First-principles data

ordered GaAs<sub>0.25</sub>Sb<sub>0.75</sub>(0 1 0) surface (Cm, No. 8), film 6.4 angstroms in thickness; DFT-r2SCAN; γ<sub>surf</sub>: 0.59 J/m^2
TiNbC2 (P4/mmm); PET-OMat-S (machine-learned potential); volume per atom: 10.9 Å³ per atom